| formula | space group | case | functional | remark | surface energy [J m-2] |
|---|---|---|---|---|---|
| Ta3Mo3C4 | P4mm | (110) surface, 6.6 Å film | PBEsol | - | 2.05 |
| Ta₃W₄Mo | P4/mmm | (110) facet, 11.3 Å thin film | r2SCAN+SOC | doubtful: it includes the strain energy of another functional's geometry | 3.22 |
| Co5GaAl4 | P4/mmm | (101) surface, 11.1 Å film | PBEsol | - | 2.93 |
| BaPd2SnSb | P4/nmm | (100) surface, 7.0 Å film | HISS | doubtful: it includes the strain energy of another functional's geometry | 0.79 |
| PdAuIn₂ | Fm3̄m | (110) facet, 4.7 Å thin film | rev-vdW-DF2 | doubtful: it includes the strain energy of another functional's geometry | 0.71 |
| RuAl3 | P42/mnm | (100) surface, 9.7 Å film | PET-OMat-S (machine-learned potential) | - | 2.05 |
| NiCu5 | C2/m | (100) surface, 3.8 Å film | MACE-MPA-0 (machine-learned potential) | - | 1.56 |
| Sc₂AsSe | R3̄m | (112̄0) facet, 3.8 Å thin film | r2SCAN+SOC | doubtful: it includes the strain energy of another functional's geometry | 1.08 |
| ThCr2Si2-type SrRh₂As₂ | - | (100) facet, 6.0 Å thin film | r2SCAN+SOC | doubtful: it includes the strain energy of another functional's geometry | 1.11 |
| Rb₅H₃Cl₂ | C2/m | (010) facet, 8.7 Å thin film | vdW-DF-cx | doubtful: it includes the strain energy of another functional's geometry | 0.32 |
| TaNbCN | P3m1 | (112̄0) facet, 4.5 Å thin film | rev-vdW-DF2 | doubtful: it includes the strain energy of another functional's geometry | 3.21 |
| SrSiO3 | Pna21 | (010) surface, 11.3 Å film | r2SCAN+D3(BJ)-ATM | - | 0.70 |